Calculated properties

Experimentally, unstrained BaF2 (Fm-3m) has a thermal conductivity of 0.109 W/(cm K) (single crystal, 305 K). Experimentally, unstrained BaF2 (cubic, Fm-3m) has a thermal conductivity of 11.7 W/(m K) (286 K).
Task: estimate the PET-OMAD-S (machine-learned potential) result for cubic barium fluoride (space group Fm-3m) ((001) in-plane biaxial strain of -3%).
Answer: mean phonon thermal conductivity κph at a temperature of 300 K 7.846 W/mK, phonon thermal conductivity perpendicular to the c-axis at 300 K 7.711 W/mK, lattice thermal conductivity parallel to c (300 K) 8.117 W/mK and average lattice thermal conductivity of the isotopically pure crystal at 300 K 7.869 W/mK

Q: What does PET-MAD-S 1.6+D3(BJ) (machine-learned potential) give for PtHfSi (space group F-43m) (at 5 GPa)?
A: The mean phonon thermal conductivity κph at a temperature of 300 K is 38.88 W/mK and the average lattice thermal conductivity of the isotopically pure crystal at 300 K is 40.53 W/mK.